We ran PBEsol (partly with r²SCAN force constants) + T-matrix and Boltzmann transport on a Mg atom occupying a C lattice site (MgC) in 4H-silicon carbide in P6_3mc, #186 (4H host, 1×10²⁰ cm⁻³ of uncharged defects, Mg shifted off the k-type C site, akin to an interstitial next to a vacancy, orientation-averaged) (remark: the same calculation in r2SCAN missed its lab check; from a small supercell, whose images affect the defect strongly) and found that its lattice thermal conductivity κ_L at room temperature in the mass-only approximation for defect scattering is 386 W m⁻¹ K⁻¹ and its lattice thermal conductivity at room temperature with defect scattering from force-constant changes only is 148 W m⁻¹ K⁻¹.